Computed values

Within r²SCAN, Ag1 Mg1 Se4 Sn2 in P2/m, monoclinic is found to have an E_form of -0.6 eV atom⁻¹.
Within r2SCAN+rVV10, Ba2 Np1 S6 Sn1 in P21/c, monoclinic is found to have an E_form of -1.7 eV atom⁻¹.
Within r2SCAN+rVV10, RbEuGaTe3 in Cmcm is found to have an E_form of -1.2 eV atom⁻¹.
In3 Pt1 Sn2 Y3 in P-62m, hexagonal was studied in r²SCAN, where its E_form equals -0.8 eV atom⁻¹.
Hg3 I4 In4 in P-1, triclinic was studied in r2SCAN+rVV10, where its E_form equals -0.3 eV atom⁻¹.
Within r2SCAN+rVV10, As1 Bi2 Se1 Sr6 in P21/c, monoclinic is found to have an E_form of -1.3 eV atom⁻¹.
Within r²SCAN, Ca2 Ni1 Pt3 Sn4 in P-4m2, tetragonal is found to have an E_form of -0.7 eV atom⁻¹.
N4 Nd1 Pm1 Pr2 in P2/m, monoclinic was studied in r²SCAN, where its E_form equals -1.6 eV atom⁻¹.
Au1 Ba1 Ga1 Zn2 in I4mm, tetragonal was studied in r²SCAN, where its E_form equals -0.5 eV atom⁻¹.
Within r²SCAN, Ba1 In8 Mg4 in I4/mmm, tetragonal is found to have an E_form of -0.2 eV atom⁻¹.
Within r2SCAN+rVV10, Ba1 La5 Te6 in C2/m, monoclinic is found to have an E_form of -1.9 eV atom⁻¹.
Bi1 Ga1 In2 in P4/mmm, tetragonal was studied in r2SCAN+rVV10, where its E_form equals 0.1 eV atom⁻¹.
Ag2 Ca1 Cu1 F6 in P21/c, monoclinic was studied in r2SCAN+U, where its E_form equals -2.3 eV atom⁻¹.
Ag2 Ge2 Sm1 in I4/mmm, tetragonal was studied in r²SCAN, where its E_form equals -0.4 eV atom⁻¹.
Ta12Cr in R-3m was studied in r²SCAN, where its E_form equals 0.1 eV atom⁻¹.
Bi1 La1 O6 Ra2 in R-3, rhombohedral was studied in r²SCAN, where its E_form equals -2.5 eV atom⁻¹.
Pb1 Se2 in Pnnm, orthorhombic was studied in r2SCAN+rVV10, where its E_form equals -0.3 eV atom⁻¹.
Within r²SCAN, B1 Cs1 F4 in Pnma, orthorhombic is found to have an E_form of -3.3 eV atom⁻¹. When B1 Cs1 F4 (Pnma) is measured, the formation enthalpy is -1887.8 kJ/mol (298 K).
Within r²SCAN, Au1 Ca1 Ge2 Pd1 in I-4m2, tetragonal is found to have an E_form of -0.6 eV atom⁻¹.
Within r²SCAN, Ba3 Mo4 O16 Sr1 in P1, triclinic is found to have an E_form of -2.8 eV atom⁻¹.
La1 Rh1 Sn5 in P4/mmm, tetragonal was studied in r²SCAN, where its E_form equals -0.4 eV atom⁻¹.
ordered Ta2.5Nb0.5Mn2 in P4/mmm, tetragonal was studied in r²SCAN, where its E_form equals -0.1 eV atom⁻¹.
Co1 O6 Pu1 Zn1 in P-31c, trigonal was studied in r2SCAN+U, where its E_form equals -1.7 eV atom⁻¹.
Al2 Ru3 Zr1 in P4/mmm, tetragonal was studied in r²SCAN, where its E_form equals -0.7 eV atom⁻¹.